## GaN:Mg ([Mg] = 10^15 cm⁻³, growth temperature 850 °C, anion share 1)
Our DFT code (r2SCAN) results
Fermi energy at 300 K: 0.298 eV
acceptor energy level: 0.218 eV

## ZnO, doped with 10^15.4 cm⁻³ Li, grown at 1000 °C with anion share 0.94
Our DFT code (r2SCAN) results
Fermi energy at 300 K: 0.275 eV
common logarithm of the solubility per cubic centimeter: 20.88
μ − μ_sat: -1.94 eV

## GeO2, doped with 10^15.2 cm⁻³ Al, grown at 950 °C with anion share 1 and 10^0 bar of hydrogen, annealed at 950 °C
VASP (PBEsol) results
remark: hydrogen from H2 or its compound with the anion, whichever gives it the lower chemical potential
Fermi energy at 300 K: 0.263 eV
acceptor energy level: 0.112 eV
μ − μ_sat: -2.10 eV

## magnesium-doped AlN with a dopant concentration of 10^16.1 cm⁻³, annealed at 600 °C after growth at 1100 °C, an anion share of 1 and a hydrogen partial pressure of 10^0 bar
Our DFT code (r2SCAN) results
remark: hydrogen from H2 or its compound with the anion, whichever gives it the lower chemical potential
Fermi energy at 300 K: 0.278 eV
acceptor energy level: 0.309 eV

## cubic-phase GaN containing 10^15 magnesium atoms/cm³ and 10^19 indium atoms/cm³, grown in 10^0 bar of hydrogen at 860 °C (anion share 1) and subsequently heat-treated at 850 °C
Our DFT code (r2SCAN) results
remark: hydrogen from H2 or its compound with the anion, whichever gives it the lower chemical potential
Fermi energy at 300 K: 0.297 eV
acceptor energy level: 0.127 eV

## GaN, doped with 10^17 cm⁻³ Zn, grown at 980 °C with anion share 0.8
Our DFT code (r2SCAN) results
Fermi energy at 300 K: 0.225 eV

## silver-doped ZnO with a dopant concentration of 10^15 cm⁻³, annealed at 750 °C after growth at 800 °C, an anion share of 1 and a hydrogen partial pressure of 10^−1 bar
VASP (PBEsol with hybrid band edges) results
remark: hydrogen from H2 or its compound with the anion, whichever gives it the lower chemical potential
Fermi energy at 300 K: 1.70 eV
acceptor energy level: 1.80 eV
log10 of the number of compensating elementary charges per cm³: 12.82
common logarithm of the solubility per cubic centimeter: 16.75
μ − μ_sat: -0.378 eV

## AlN, doped with 10^15.5 cm⁻³ Be, grown at 1050 °C with anion share 0
VASP (PBEsol) results
Fermi energy at 300 K: 0.906 eV
common logarithm of the solubility per cubic centimeter: 16.79
μ − μ_sat: -0.509 eV

## SnO2, doped with 10^15.8 cm⁻³ Ga, grown at 1300 °C with anion share 0.9 and 10^0 bar of hydrogen, annealed at 1000 °C
VASP (PBEsol with hybrid band edges) results
remark: hydrogen from H2 or its compound with the anion, whichever gives it the lower chemical potential
Fermi energy at 300 K: 1.04 eV
common logarithm of the solubility per cubic centimeter: 19.13
μ − μ_sat: -1.23 eV

## GaN:Mg (29% AlN, [Mg] = 10^18 cm⁻³, growth temperature 900 °C, anion share 1)
Our DFT code (r2SCAN) results
Fermi energy at 300 K: 0.182 eV

## 4% GaN-alloyed AlN (dopant: Mg at 10^16.1/cm³, T_growth: 1100 °C, anion share: 1, hydrogen pressure during growth: 10^0 bar)
Our DFT code (r2SCAN) results
remark: hydrogen from H2 or its compound with the anion, whichever gives it the lower chemical potential
Fermi energy at 300 K: 0.277 eV
acceptor energy level: 0.305 eV

## cubic-phase GaN with a cubic AlN content of 9% and 10^17.8 magnesium dopant atoms per cm³ (growth at 1400 °C, anion share 1)
Our DFT code (r2SCAN) results
Fermi energy at 300 K: 0.153 eV

## magnesium-doped GaN containing 2 mol% AlN, with a dopant concentration of 10^15.2 cm⁻³, after growth in 10^0 bar of hydrogen at 1250 °C and anion share 1 followed by annealing at 1250 °C
Our DFT code (r2SCAN) results
remark: hydrogen from H2 or its compound with the anion, whichever gives it the lower chemical potential
Fermi energy at 300 K: 0.287 eV
acceptor energy level: 0.219 eV